ZrTi2AgN [P4/mmm], neutral Ti-on-Ag antisite, 30-atom cell, from the pure elements | GGA-PBEsol | defect formation energy 0.36 eV
hexagonal Ni₃ZnSi₂ (nickel zinc silicide) [No. 191], V_Zn⁰, 36-atom cell | GGA-PBEsol | density of states within about 0.4 eV of the Fermi level 0.457 states/eV per atom